Simulation summary

Sr2HfPbO6 (space group Fm-3m, #225) was studied in DFT-LDA, where its formation energy from the elements equals -2.89 eV/atom.

ZnS (zinc sulfide) (space group P63mc, #186) (input structure: variant 1 in space group P63mc) was studied in rSCAN (remark: doubtful: it includes the strain energy of another functional's geometry), where its formation energy from the elements equals -0.99 eV/atom. Measurements on ZnS (sphalerite, F-43m) find a formation enthalpy of -206 kJ/mol (298 K).

Within DFT (PBE), YVO2Se2 (space group P-4m2, #115) is found to have a formation energy from the elements of -1.29 eV/atom.

Cs4TlNbBr12 (space group R-3m) was studied in DFT-LDA (remark: doubtful: it includes the strain energy of another functional's geometry), where its formation energy from the elements equals -1.50 eV/atom.

HfTi3O8 (space group C2/m) was studied in r2SCAN meta-GGA (remark: doubtful: it includes the strain energy of another functional's geometry), where its formation energy from the elements equals -3.48 eV/atom.

La2ScRuO6 (space group Fm-3m, #225) was studied in DFT-LDA (remark: doubtful: it includes the strain energy of another functional's geometry), where its formation energy from the elements equals -3.10 eV/atom.

Within TPSS, Cd2SSe (space group R-3m) is found to have a formation energy from the elements of -0.52 eV/atom.

W2GeSiTe8 (space group Pmmm) was studied in r2SCAN meta-GGA, where its formation energy from the elements equals 0.30 eV/atom.

MgHg5S3Se3 (space group P3m1, #156) was studied in WC (remark: doubtful: it includes the strain energy of another functional's geometry), where its formation energy from the elements equals -0.39 eV/atom.

Within DFT (PBEsol), CoGe (cobalt monogermanide) (space group Pnma, #62) is found to have a formation energy from the elements of -0.28 eV/atom.

Within RPBE, HfVO4 (space group P-4m2, #115) is found to have a formation energy from the elements of -2.63 eV/atom.

Within revPBE, Ta2Zr3CN4 (space group Amm2, #38) (remark: doubtful: it includes the strain energy of another functional's geometry) is found to have a formation energy from the elements of -0.91 eV/atom.

Hg2SeTe (space group R3m) was studied in PET-OMat-S+D3(BJ) (machine-learned potential), where its formation energy from the elements equals -0.11 eV/atom.

HfTiCN (space group P3m1, #156) was studied in PET-MAD-S 1.6 (machine-learned potential), where its formation energy from the elements equals -1.36 eV/atom.

SnCd6SeTe6 (space group Cm) was studied in r2SCAN meta-GGA (remark: doubtful: it includes the strain energy of another functional's geometry), where its formation energy from the elements equals -0.41 eV/atom.

ZrGe2SiO8 (space group Cmm2, #35) was studied in r2SCAN meta-GGA (remark: doubtful: it includes the strain energy of another functional's geometry), where its formation energy from the elements equals -2.42 eV/atom.